## NaAgF2 [P63/mmc], neutral F monovacancy, 32-atom host supercell, chemical potentials taken from the elemental phases
SevenNet-0 (machine-learned potential) results
defect formation energy: 3.03 eV

## perovskite barium metastannate, neutral interstitial Ba, 40-atom host supercell, chemical potentials taken from the elemental phases
vdW-DF-cx results
remark: doubtful: it includes the strain energy of another functional's geometry
defect formation energy: 9.03 eV

## Rh7In3 [P-1], neutral In monovacancy (next to 12 Rh), in the indium-rich limit, using a cell of 30 atoms
r²SCAN+D3(BJ) results
defect formation energy: 3.70 eV

## HfTaC2 [R-3m], neutral H interstitial defect, 28-atom host supercell, chemical potentials taken from the elemental phases
LAK results
remark: doubtful: it includes the strain energy of another functional's geometry
defect formation energy: 1.89 eV

## ordered Hf0.75Zr0.25O2 [Pmm2], neutral interstitial Zr, 24-atom host supercell, chemical potentials taken from the elemental phases
r²SCAN results
defect formation energy: 4.07 eV

## Y2RuNiGa4 [Amm2], neutral H interstitial defect, 32-atom host supercell, chemical potentials taken from the elemental phases
PET-OMat-S (machine-learned potential) results
defect formation energy: -0.19 eV

## ordered InTe0.4Se0.2S0.4 [C2/m], neutral interstitial S, 30-atom host supercell, chemical potentials taken from the elemental phases
PBEsol results
defect formation energy: 0.77 eV

## Ga2Al6As5Sb3 [Cm], neutral As vacancy (site 3 of 5), 48-atom cell, from the pure elements
r²SCAN results
defect formation energy: 4.24 eV

## Pt2BiSe3 [R-3m], neutral Bi monovacancy, 48-atom host supercell, chemical potentials taken from the elemental phases
HSE06+D3(BJ) results
remark: doubtful: it includes the strain energy of another functional's geometry
defect formation energy: 0.42 eV

## Ti2VMo5N4 [Pmm2], neutral N monovacancy (next to 5 Mo and 1 V), 24-atom host supercell, chemical potentials taken from the elemental phases
PBEsol results
defect formation energy: 1.59 eV

## LiCuAl2Se4 [I-4], neutral Li monovacancy, 64-atom host supercell, chemical potentials taken from the elemental phases
r²SCAN+D3(BJ) results
remark: doubtful: it includes the strain energy of another functional's geometry
defect formation energy: 2.98 eV

## Sr5InGe2 [Fmmm], neutral Ge antisite on the In site, 32-atom host supercell, chemical potentials taken from the elemental phases
r²SCAN+D3(BJ)-ATM results
defect formation energy: -0.46 eV